Calculated properties

According to r2SCAN meta-GGA, Ag1 Mg6 Pd10 (space group P-31m, No. 162) has a volume-normalized absorption cross section of a small nanosphere in water (400–700 nm) of 23 μm²/μm³ and a volume-normalized absorption cross section of a small nanosphere in water (700–1350 nm) of 5.2 μm²/μm³. At the r2SCAN meta-GGA level, Pr1 Ru2 Si2 (space group I4/mmm, No. 139) shows a volume-normalized absorption cross section of a small nanosphere in water (400–700 nm) of 18 μm²/μm³ and a volume-normalized absorption cross section of a small nanosphere in water (700–1350 nm) of 8.2 μm²/μm³. According to r2SCAN meta-GGA, Ag1 Ge3 La2 Pt4 (space group P-4m2, No. 115) has a volume-normalized absorption cross section of a small nanosphere in water (400–700 nm) of 18 μm²/μm³ and a volume-normalized absorption cross section of a small nanosphere in water (700–1350 nm) of 7.5 μm²/μm³. At the r2SCAN meta-GGA level, Al3 Ca1 Ni2 (space group P6/mmm, No. 191) shows a volume-normalized absorption cross section of a small nanosphere in water (400–700 nm) of 17 μm²/μm³ and a volume-normalized absorption cross section of a small nanosphere in water (700–1350 nm) of 9.0 μm²/μm³.